Crystal  Symmetry  Case  Method  Remark  Result
CuHg2InSe4  Cm  (100) surface, ending in 2 Hg over Se  r2SCAN+rVV10  -  work function Φ 4.8 eV
(10-1)-oriented YAgSn2S4 surface  P2/m  outermost layer a half layer of AgSn, subsurface S  r²SCAN  -  surface formation energy 0.2 J m-2
Al7BN8  Cm  vanadium replacing aluminum, site multiplicity 4, Wyckoff letter b, coordinates 0.34, 0.24, 0.17  r2SCAN with HSE06 band edges  -  300 K emission peak width (FWHM) for capture of a VBM hole by the 0 charge state 0.64 eV
Cd3SeS2  Fdd2  F on S's site, site 8a at 0 0 0.63  HSE06  -  trap level Et − Ev (+/0) 1.87 eV; trap depth Ec − Et (+/0) 0.02 eV
Cr2ZrTaO8  Cmmm  -  r²SCAN  -  calculated band-gap energy (incl. SOC) 0.00 eV
(0001)-oriented Ba3MnSn2O9 surface  P-3m1  outermost layer BaO3, subsurface Mn, from the bulk band edges  HSE06  -  valence band maximum below the vacuum level 5.7 eV
Na3Cd2AsO6  C2/m  missing oxygen atom, Wyckoff site 4i, x = 0.29, y = 0, z = 0.7  r2SCAN with HSE06 band edges  further charges may be stable  ZPL energy for hole capture by the +1 charge state 1.86 eV; reorganization energy for hole capture by the q = +1 defect 1.20 eV; mean phonon energy Eph for capture of a hole by the +1 charge state 49 meV; lower-bound Huang-Rhys factor for capture of a hole by the defect with charge +1 24.5; classical hole capture barrier (q = +1) 0.09 eV
zircon-type hafnium orthosilicate  -  interstitial phosphorus diffusion, q = -1  HSE06  this method missed its lab check  diffusion barrier along [0 0 1] 1.01 eV
ruthenium monosulfide  P4/nmm  -  r2SCAN+rVV10  -  first-neighbor distance r(Ru–S) 2.29 Å
MgAs2  I4122  sulfur replacing arsenic  r2SCAN with HSE06 band edges  -  number of unpaired spins in charge state +1 0.00; number of unpaired spins in charge state 0 1; number of unpaired spins in charge state -1 0.00
monoclinic barium orthotitanate  -  -  r²SCAN  -  first-neighbor distance r(Ti–O) 1.79 Å; first-neighbor distance r(Ba–O) 2.55 Å
rhombohedral yttrium oxyfluoride  R-3m  tantalum interstitial  HSE06  further charges may be stable  300 K emission peak width (FWHM) for capture of a VBM hole by the +2 charge state 0.57 eV
(10-10)-oriented NiAs-type titanium monoselenide surface  -  outermost layer Se, subsurface 2 Ti  r²SCAN  -  surface formation energy 0.9 J m-2
(110)-oriented Zr8C3N2 surface  C2/m  outermost layer 2 Zr, subsurface CN  r²SCAN  -  scalar surface stress ½ Tr f (positive if tensile) 1.7 N/m
(100)-oriented PrV2Al20 surface  Fd-3m  outermost layer 2 Al, subsurface PrAl4  r²SCAN  -  work function Φ 4.1 eV
KNaS  Pnma  nitrogen replacing sulfur  r2SCAN with HSE06 band edges  -  number of unpaired spins in charge state +2 1; number of unpaired spins in charge state +1 2; number of unpaired spins in charge state 0 1; number of unpaired spins in charge state -1 0.00
Al2Sn(BO3)2F2  I41/amd  chlorine replacing oxygen, Wyckoff site 32i, x = 0.1, y = 0.13, z = 0.72  HSE06  -  trap level Et − Ev (+/0) 3.69 eV; trap depth Ec − Et (+/0) 1.64 eV; trap level Et − Ev (0/-) 3.74 eV; trap depth Ec − Et (0/-) 1.59 eV
thorium nitride iodide  P4/nmm  iodine antisite on the nitrogen site  HSE06  -  trap level Et − Ev (2+/+) 3.17 eV; trap depth Ec − Et (2+/+) 0.55 eV
Cu2InGaTe4  I-42m  (001) surface, ending in half a plane of Cu over 2 Te, from the bulk band edges  HSE06  -  valence band maximum below the vacuum level 4.9 eV
(001)-oriented cobalt antimonate surface  P42/mnm  outermost layer a half layer of CoO2, subsurface SbO2, from the bulk band edges  r2SCAN+U  -  electron affinity χ 5.4 eV
La3CrN5  I4/mcm  (101) surface, ending in half a plane of N over N and La  r²SCAN  -  calculated energy gap at the surface 0.70 eV
Na3SmBr6  R-3  hydrogen interstitial  DD-RSH-CAM  4f levels left out  trap level Et − Ev (+/-) 4.41 eV; trap depth Ec − Et (+/-) 3.01 eV
h-boron nitride  P63/mmc  tungsten replacing boron  r2SCAN+rVV10 with HSE06 band edges  -  trap level Et − Ev (2+/+) 1.02 eV; trap depth Ec − Et (2+/+) 4.50 eV; trap level Et − Ev (+/0) 3.05 eV; trap depth Ec − Et (+/0) 2.47 eV; trap level Et − Ev (0/-) 3.76 eV; trap depth Ec − Et (0/-) 1.76 eV
calcium magnesium pyrophosphate  P-1  vanadium replacing magnesium  r2SCAN with HSE06 band edges  further charges may be stable  zero-phonon line energy E_ZPL for capture of an electron by the defect with charge +1 3.84 eV; reorganization energy for electron capture by the q = +1 defect 1.28 eV; average vibrational quantum for electron capture by a centre of charge +1 86 meV; lower limit on the Huang–Rhys factor for electron capture by a center of charge +1 14.9; classical NMP barrier (e⁻ capture, initial charge state +1) 1.28 eV; Eem (radiative e⁻ capture, initial charge +1) 2.56 eV
LT-Li6PS5I  -  neutral missing lithium atom, 4a site (0.2, 0.32, 0.01), Li-rich conditions  r²SCAN  -  formation enthalpy 3.7 eV
(011)-oriented YBi15O24 surface  Pm  outermost layer O, subsurface 2 O and 3 O, from the bulk band edges  HSE06  -  valence band maximum below the vacuum level 6.1 eV
rutile stannic oxide  P42/mnm  interstitial copper diffusion, q = +1  HSE06  -  migration energy barrier along the [0 0 1] direction 0.03 eV
(210)-oriented Sr3LaP3 surface  P213  outermost layer SrLa, subsurface P  r2SCAN+rVV10  -  outward displacement of the outermost La atoms relative to the slab centre 0.01 Å; outward displacement of the outermost Sr atoms relative to the slab centre 0.02 Å
(130)-oriented Sc3CuO surface  Cmcm  outermost layer Cu, subsurface Sc  r²SCAN  -  scalar surface stress ½ Tr f (positive if tensile) 1.4 N/m
NiRe2O8  C2/m  -  r2SCAN+U+rVV10  -  E_exf per unit area 23.1 meV/Å^2; energy cost per atom of exfoliating a layer 58 meV atom⁻¹; exfoliation energy of the unrelaxed monolayer 30.0 meV/Å^2
(100)-oriented C6H12N2NiO6 surface  P21  outermost layer H (out of CH2), subsurface a half layer of H, OH (out of COH), C (out of COH), a half layer of H, CH (out of CH2), C, H and N, from the bulk band edges  r2SCAN+U+rVV10  -  electron affinity χ 2.5 eV
Rh2Ge  Pnma  interstitial rhodium diffusion, path: the easiest  r2SCAN on a learned potential's paths  -  barrier height for migration 0.73 eV